polar orthorhombic (Pca21) HfO₂ with Bi on 12.5% of the cation sites and compensating vacancies on 3.12% of the O sites, cell and ions relaxed to zero stress, single Hf₂₈Bi₄O₆₂ SQS cell; LDA (remark: not checked against measurements); arithmetic mean of the Voigt and Reuss bulk moduli 175 GPa; isotropic aggregate shear modulus, (G_V + G_R)/2 82 GPa
HfO₂ with vanadium on 12.5% of its cation sites and charge-compensating vacancies on 3.12% of its cation sites, in the polar orthorhombic Pca2_1 phase, cell and ions relaxed to zero stress, single Hf₂₇V₄O₆₄ SQS cell; HSE06 (remark: not checked against measurements); arithmetic mean of the Voigt and Reuss bulk moduli 103 GPa; isotropic aggregate shear modulus, (G_V + G_R)/2 73 GPa
polar orthorhombic (Pca21) ZrO₂ with Ce on 3.12% of the cation sites, cell and ions relaxed to zero stress, single Zr₃₁CeO₆₄ SQS cell; r²SCAN+rVV10 (remark: not checked against measurements); arithmetic mean of the Voigt and Reuss bulk moduli 210 GPa; isotropic aggregate shear modulus, (G_V + G_R)/2 107 GPa
polar orthorhombic Hf₀.₅Zr₀.₅O₂ (space group Pca2_1) with 6.25% of the cations replaced by Ca and 6.25% by W, cell and ions relaxed to zero stress, single Hf₁₄Zr₁₄Ca₂W₂O₆₄ SQS cell; r²SCAN+rVV10 (remark: not checked against measurements); arithmetic mean of the Voigt and Reuss bulk moduli 201 GPa; isotropic aggregate shear modulus, (G_V + G_R)/2 105 GPa
polar orthorhombic (Pca21) Hf0.75Zr0.25O2 with Sr on 6.25% of the cation sites and compensating vacancies on 3.12% of the O sites, stress-free, one quasi-random Hf23Zr7Sr2O62 cell; LDA (remark: not checked against measurements); arithmetic mean of the Voigt and Reuss bulk moduli 211 GPa; isotropic aggregate shear modulus, (G_V + G_R)/2 101 GPa
polar orthorhombic (Pca21) ZrO2 with Sc on 12.5% of the cation sites and compensating vacancies on 3.12% of the O sites, stress-free, one quasi-random Zr28Sc4O62 cell; HSE06 (remark: not checked against measurements; the polar phase is strongly distorted); arithmetic mean of the Voigt and Reuss bulk moduli 195 GPa; isotropic aggregate shear modulus, (G_V + G_R)/2 85 GPa
lead-doped ZrO₂, monoclinic P21/c polymorph, 9.38% cation-site substitution, 4.69% of O sites vacant as compensation, cell and ions relaxed to zero stress, single Zr₂₉Pb₃O₆₁ SQS cell; r²SCAN+rVV10 (remark: not checked against measurements); arithmetic mean of the Voigt and Reuss bulk moduli 131 GPa; isotropic aggregate shear modulus, (G_V + G_R)/2 79 GPa
yttrium and vanadium co-doped tetragonal-phase ZrO₂ (P42/nmc), at 9.38% and 9.38% of cation sites, respectively, cell and ions relaxed to zero stress, single Zr₂₆Y₃V₃O₆₄ SQS cell; r²SCAN+rVV10 (remark: not checked against measurements); arithmetic mean of the Voigt and Reuss bulk moduli 187 GPa; isotropic aggregate shear modulus, (G_V + G_R)/2 54 GPa
La,Sc-codoped polar orthorhombic (Pca2_1) Hf₀.₅Zr₀.₅O₂ with La on 6.25% and Sc on 6.25% of the cation sites and compensating vacancies on 3.12% of the O sites, cell and ions relaxed to zero stress, single Hf₁₄Zr₁₄La₂Sc₂O₆₂ SQS cell; r²SCAN+rVV10 (remark: not checked against measurements; the polar phase is strongly distorted); arithmetic mean of the Voigt and Reuss bulk moduli 205 GPa; isotropic aggregate shear modulus, (G_V + G_R)/2 87 GPa
m-phase (P21/c) HfO₂ containing 12.5 at.% Al on a cation basis and compensating V_O on 3.12% of the O sites, with Al successively filling adjacent cation planes parallel to (001) of the polar phase, variable-cell relaxation to zero stress, Hf₂₈Al₄O₆₂ supercell; r²SCAN+rVV10 (remark: not checked against measurements); arithmetic mean of the Voigt and Reuss bulk moduli 207 GPa; isotropic aggregate shear modulus, (G_V + G_R)/2 89 GPa
Al,Ti-codoped polar orthorhombic (Pca2_1) ZrO₂ with Al on 12.5% and Ti on 6.25% of the cation sites and compensating vacancies on 3.12% of the O sites, cell and ions relaxed to zero stress, single Zr₂₆Al₄Ti₂O₆₂ SQS cell; r²SCAN+rVV10 (remark: not checked against measurements; uncertain, as one strain is very soft); arithmetic mean of the Voigt and Reuss bulk moduli 167 GPa; isotropic aggregate shear modulus, (G_V + G_R)/2 77 GPa
W-doped m-Hf₀.₅Zr₀.₅O₂ (space group P21/c), 6.25% W and 3.12% charge-compensating vacancies on the cation sites, cell and ions relaxed to zero stress, single Zr₁₅Hf₁₄W₂O₆₄ SQS cell; r²SCAN+rVV10 (remark: not checked against measurements); arithmetic mean of the Voigt and Reuss bulk moduli 168 GPa; isotropic aggregate shear modulus, (G_V + G_R)/2 91 GPa